Simulation summary

Calculations on a neutral missing S atom in W3NbS2Se6 (Imm2, No. 44) (24-atom cell) with r2SCAN+rVV10 yield a mean outward relaxation of the nearest neighbours around the defect of 0.122 Å and a greatest distance moved by any host atom of 0.376 Å.